DFT results

InGa (space group Pm-3m), neutral In vacancy, 32-atom cell
functional: DFT (PBEsol)
remark: doubtful
density of states within about 0.4 eV of the Fermi level: 0.436 states/eV per atom

ZrTaS4, neutral Zr vacancy in a sheet, 36-atom cell
functional: DFT (PBEsol)
height between the outermost atoms: 3.024 Å
mean outward shift of the defect site's first shell of neighbours: -0.015 Å
largest shift of a host atom: 0.129 Å

Zn₂PBr (space group P3m1)
functional: r2SCAN meta-GGA
lattice constant a: 3.983 Å
lattice constant c: 6.982 Å

VCoSi (space group F4̄3m), (1 1 0) slab, d_slab = 7.7 Å
functional: DFT (PBE)
work function: 4.39 eV

WMoN2 (space group P63/mmc), S substituting for N, 1 in 16
functional: DFT (PBE)
substitution energy: 2.01 eV

ZrGeSb (space group P4/nmm), (1 0 1) slab, d_slab = 3.5 Å
functional: DFT-LDA
surface energy: 1.38 J/m2

GaAlN₂ (space group Pmc2₁), Hg_Ga, substituted fraction x = 1/8
functional: PBE+D3(BJ)
remark: doubtful: it includes the strain energy of another functional's geometry
substitution energy: 5.19 eV

W₃Mo (space group R3̄m), (0001) slab, d_slab = 4.6 Å
functional: EAM (force field)
surface energy: 3.20 J/m2

Y2Ge2Te5 (space group P-3m1), Al substituting for Ge, 1 in 8
functional: rVV10
remark: doubtful: the moment doesn't fit the electron count, so bands are partly filled on this k-mesh
net spin moment of the cell: 0.555 μB
largest spin moment on one atom: 0.111 μB

In₅AlAs₆ (space group P1), neutral In_As (site 5 of 6), relative to the pure elements, supercell of 24 atoms
functional: DFT (PBE)
remark: doubtful
defect formation energy: 1.95 eV

dhcp palladium (space group P6₃/mmc), (0001) slab, d_slab = 15.8 Å
functional: DFT (PBEsol)
calculated band gap: 0.00 eV
expt.: bulk Pd (Fm-3m): band gap = 0 eV (a metal, no gap)

BaCaTi₂O₆ (space group Amm2), Sr_Ba, substituted fraction x = 1/4
functional: r2SCAN meta-GGA
substitution energy: -0.22 eV

AlInGa₂O₆ (space group Cm)
functional: DFT (PBEsol)
calculated band gap: 1.79 eV

In₂AlAs₂Sb (space group Imm2), neutral Va_Al, calculated in a cell of 30 atoms
functional: DFT (PBE)
mean outward shift of the defect site's first shell of neighbours: -0.245 Å
largest shift of a host atom: 0.427 Å

Cs₂LiGaCl₆ (space group R3̄m)
functional: PBE+D3(BJ)
mean electron mass: 0.81 m_e

Ni3In2Sb2 (space group C2/m)
functional: PET-OMat-S (machine-learned potential)
remark: without LO-TO splitting
top optical phonon: 220 cm-1